First-principles data

At the r²SCAN level, KSiB3 in #166 shows an electronic permittivity by r2SCAN of 7.41.
At the r²SCAN level, Pt3BrCl5 in #5 shows an electronic permittivity by r2SCAN of 4.92.
At the r²SCAN level, β-ZnP2 in P21/c shows an electronic permittivity by r2SCAN of 9.10.
According to r²SCAN, NaTaWO6 in #46 has an electronic permittivity by r2SCAN of 4.06.
According to r²SCAN, V2MoO8 in Cmm2 has an electronic permittivity by r2SCAN of 5.85.
According to r²SCAN, calcium chloride in #164 has an electronic permittivity by r2SCAN of 2.68.
At the r²SCAN level, LuGeSe3 in #148 shows an electronic permittivity by r2SCAN of 6.88.
According to r²SCAN, calcium peroxide in #71 has an electronic permittivity by r2SCAN of 3.06.
According to r²SCAN, LuOCl in Pmmn has an electronic permittivity by r2SCAN of 3.05.
At the r²SCAN level, BiHgO2I in #15 shows an electronic permittivity by r2SCAN of 5.89.
According to r²SCAN, Sc2Se2IBr in Pmm2 has an electronic permittivity by r2SCAN of 6.03.
According to r²SCAN, RbLa2AsS2 in #164 has an electronic permittivity by r2SCAN of 6.33.
According to r²SCAN, Lu4Ta2O11 in #8 has an electronic permittivity by r2SCAN of 4.47.
At the r²SCAN level, inverse spinel cadmium orthostannate in #74 shows an electronic permittivity by r2SCAN of 4.44.
According to r²SCAN, Cs2GaAlH4 in #51 has an electronic permittivity by r2SCAN of 5.38.
At the r²SCAN level, Na4Cu4Se3S in P63/mmc shows an electronic permittivity by r2SCAN of 7.29.
At the r²SCAN level, KNa2Be3Sb3 in #189 shows an electronic permittivity by r2SCAN of 7.48.
According to r²SCAN, Na3Au2O4F in #12 has an electronic permittivity by r2SCAN of 3.89.
According to r²SCAN, Rb2Sr(O2)2 in #72 has an electronic permittivity by r2SCAN of 2.71.
According to r²SCAN, TlCuThSe3 in #63 has an electronic permittivity by r2SCAN of 7.39.
According to r²SCAN, LiGaB2O5 in #1 has an electronic permittivity by r2SCAN of 2.33.
At the r²SCAN level, LuBi(BO3)2 in R-3 shows an electronic permittivity by r2SCAN of 3.89.
At the r²SCAN level, RbLuSe2 in #166 shows an electronic permittivity by r2SCAN of 5.05.
According to r²SCAN, Rb2Be3(CN2)4 in #5 has an electronic permittivity by r2SCAN of 2.75.
According to r²SCAN, chalcopyrite lithium gallium telluride has an electronic permittivity by r2SCAN of 6.63.
According to r²SCAN, Si3PH6 in I213 has an electronic permittivity by r2SCAN of 1.70.
According to r²SCAN, ZnP2O6 in Cc has an electronic permittivity by r2SCAN of 2.53.
According to r²SCAN, GaNbO4 in I41md has an electronic permittivity by r2SCAN of 5.19.
At the r²SCAN level, MgSn2F6 in R3 shows an electronic permittivity by r2SCAN of 2.79.
According to r²SCAN, tetragonal BiOBr in P4/nmm has an electronic permittivity by r2SCAN of 6.04.
At the r²SCAN level, Sr3CdBr8 in #166 shows an electronic permittivity by r2SCAN of 3.14.
At the r²SCAN level, potassium phosphide in #194 shows an electronic permittivity by r2SCAN of 5.78.